DFT results

crystal & system & functional & remark & potential energy of interaction with the atoms 2 Å apart [eV] & potential energy of interaction with the atoms 2.2 Å apart [eV] & potential energy of interaction with the atoms 2.4 Å apart [eV] \\
\hline
an isolated pair of neutral Re and Pb atoms & lowest electronic state found, relative to the separate atoms & scalar-relativistic Hartree-Fock & not checked against measurements; lacks spin-orbit coupling, which matters here & 6.470 & 2.283 & 0.363 \\